titanium trialuminide [I4/mmm], disorder due to antisite defects, D0_22 structure, long-range order parameter S = 0.50 (1 = ordered, 0 = random), static lattice, orientationally averaged; r²SCAN + Kubo-Greenwood on PBEsol geometries (remark: not checked against measurements; a cell changed shape, which a film might not allow); electrical resistivity in the T → 0 limit: 146 μΩ-cm
LaSn [Cmcm], geometry optimized at the r²SCAN level, axis convention c < a < b; LAK + Boltzmann transport with a constant mean free path (remark: the same calculation in r2SCAN missed its lab check; so anisotropic that a polycrystal's value can lie far from the mean); ordinary Hall effect (OHE) coefficient in a weak a-axis magnetic field at 295 K (negative for electrons): 0.972 ×10⁻¹⁰ m³/C; ordinary low-field Hall coefficient RH for B ∥ b at 295 K (negative for electrons): 4.77 ×10⁻¹⁰ m³/C; ordinary Hall coefficient R0 in the low-field limit (T = 295 K, H ∥ c, negative for electrons): 5.24 ×10⁻¹⁰ m³/C; direction-averaged initial slope dρ_H/dB of the ordinary Hall resistivity at 295 K (negative if electron-like): 3.66 ×10⁻¹⁰ m³/C
iridium monosilicide [Pnma], randomly distributed O interstitials, defect-to-lattice-site ratio 12.0:100; PBEsol (remark: a cell changed shape, which a film might not allow); volumetric mass density: 12.0 g/cc; volumetric strain with respect to the ideal crystal with an equal number of sites (error bar of at least 0.5 percentage points): 10.6 %
the gas-phase reaction CoCp(C4H6) → CoCp + butadiene, C4H6: butadiene; PBE0-D3(BJ); shortest Co-C distance to the leaving group in the reactant geometry: 1.958 angstrom; upper end of the range of Co–C distances to the leaving ligand in the optimized reactant structure: 2.002 angstrom; total Wiberg-Mayer bond order to the leaving ligand: 1.84; Σq_Bader over the atoms of the leaving ligand, reactant state: -0.38 e; electronic dissociation energy to frozen fragments: 425 kJ mol⁻¹
bare CoSi2(111), ending in a Si-Co-Si trilayer, surface Si atom (bonded to 2 Co and 2 Si, and to F of the adsorbate; level with the adsorbate-free surface's top heavy atom) beside reacted F2 (split into 2 × F (on Si)), coverage 0.91 per nm²; r²SCAN on r²SCAN+rVV10 geometries (remark: other products may be lower); Si Bader charge (ground state): 1.13 e; final-state partial charge on Si from Bader analysis, including the charge of the core hole: 0.36 e
InGaZnO4 [P2/m], Al on Zn's site next to N on O's site, Ga and Zn ordered in rows, charge +1, spin 1/2, on the O site with 2 Ga and 2 Zn at a mean 2.03 Å, about Cs symmetry, nucleus: Al with 4 O at 1.79 to 2.22 Å and 1 N at 1.91 Å, part of the defect, 1.91 Å from the atom with the most spin; HSE06; aluminum-27 nuclear quadrupole coupling eQV_zz/h: 6.42 MHz; asymmetry parameter η: 0.24; spin density integrated over the atom's Voronoi cell: -0.005 electrons; s-projected spin magnetization within the atom's PAW sphere: -0.004 electrons; integrated p spin density inside the atomic PAW sphere: -0.005 electrons; atomic d spin population ρd (PAW sphere): 0.001 electrons
the reaction Cu(s) + Zn(C2H5)2(g) → CuZn(s) + 3/2 C(s) + 5/2 CH4(g); RPBE//rev-vdW-DF2 (remark: this method missed its lab check, putting depositions too far uphill); ZPE-uncorrected reaction energy (electronic energies only): -2.02 eV; reaction free energy at 200 °C with each gas at 1 bar: -2.81 eV; reaction free energy at 300 °C with each gas at 1 bar: -2.95 eV; reaction free energy at 400 °C with each gas at 1 bar: -3.09 eV
Cl₂ adsorbed on Si(100)-(2×1) with one NH₂ and one H per dimer, all NH₂ on the same side of the row, coverage 0.85 per nm², reacted: split into Cl (on Si) and Cl (unbound), 1 Cl-Cl bond opened; ωB97M-V//r²SCAN+rVV10 (remark: not checked against measurements; other products may be lower); adsorption energy with surface reaction, referenced to the gas-phase molecule (exothermic negative): -3.77 eV
aqueous conversion of [Bi(C2H3O2)(H2O)6]²⁺ (dodecahedral, singlet, ligand bound by 2 carboxyl O) to [Bi(C2H3O2)(H2O)5]²⁺ (capped trigonal prismatic, singlet, ligand bound by 2 carboxyl O), balanced by liquid water; ligand, in any protonation state: acetate; LC-ωPBE-D3(BJ)/SMD//B3LYP-D4 with no outer waters (remark: not checked against measurements); standard free energy change ΔG° at 25 °C: -1.3 kJ mol⁻¹
a-SiO₂ with a surface OH coverage of 4.1 per nm², reaction O-[C4H12NSi]* + Ta(NMe2)5 → O-Ta(NMe2)4* + [C4H12NSi]NMe2 (Ta(NMe2)5 = pentakis(dimethylamido)tantalum) at a full inhibitor layer of bis(dimethylamino)dimethylsilane (bound by SiMe2(NMe2)2 + H* → SiC4H12N* + C2H7N; 2.1 per nm²), 1.45 nm² surface unit cell; rev-vdW-DF2//r²SCAN+rVV10 (remark: not checked against measurements; a higher saddle may lie on the way; an unconfirmed saddle; one patch of a glass that a learned potential made; the slab has a lower form); apparent barrier (transition state vs. separated reactants): 2.62 eV; reaction barrier from the adsorbed state: 3.38 eV
copper [Fm3̄m], Si_Cu + C_i defect complex, supercell: 108 sites, separation: 1.84 Å, shared host neighbors: none, Cu neighbors of C: 5; r2SCAN; closest C-Cu contact: 1.95 angstrom
gaseous Zn(OEt), name: ethoxozinc; CCSD(T)//ωB97X-D3(BJ) (remark: not checked against measurements); first vertical ionization energy: 8.27 eV; EA (vertical): 1.49 eV; adiabatic electron affinity (EA_a): 1.71 eV; anion VDE: 1.99 eV
AB-type thermal ALD of Mo on the Mo(321) substrate (A = Mo(N(CH₃)₂)4, B = H₂), doses: 10 Pa for 2 s then 100 Pa for 10 s, with 5 s purges; a mean-field microkinetic model on optB88-vdW//rev-vdW-DF2 (worse than guessing on published processes) (remark: this model missed its lab check; every site acts as a step edge in the model; the model has no sink for the precursor's carbon, so any that stays limits growth; saturation is unsure, as dense layers rebuild the surface; no growth of Mo, with solid C favoured; that may be false, as this functional puts deposition too far uphill; not yet steady); net Mo growth per cycle at 300 °C: 0.00 atoms/nm²
CaHg₃ [P6₃/mmc], r2SCAN lattice parameters and atomic positions; LAK; ballistic conductance per unit area across the (0001) plane: 0.661 ×10¹⁵ S/m²; ballistic conductance per unit area across the (101̄0) plane: 0.568 ×10¹⁵ S/m²; ballistic conductance per unit area across the (112̄0) plane: 0.587 ×10¹⁵ S/m²; ballistic conductance per unit area across the (101̄1) plane: 0.639 ×10¹⁵ S/m²
freestanding ZrO₂ membrane with (100) faces and 6 cation layers, derived from the polar oIII polymorph (Pca2_1), polar axis [001], H₂O-covered surfaces (4 H₂O/26 Å² each); one-shot HSE06 on r²SCAN+rVV10 orbitals and geometries (remark: not checked against measurements; some molecules are loosely bound and turn easily; sensitive to the arrangement of H; the k-mesh can miss a band edge); depth of the bulk conduction band minimum below the higher of the two surface vacuum levels: 2.41 eV; EA (bulk band edge, lower-vacuum-level surface): 0.85 eV
dissociative electron attachment to gas-phase GeCl₂Br yielding GeClBr⁻ + Cl; r²SCAN-D4//ωB97X-D3(BJ) (remark: not checked against measurements); Eth (thermochemical, 0 K): 0.56 eV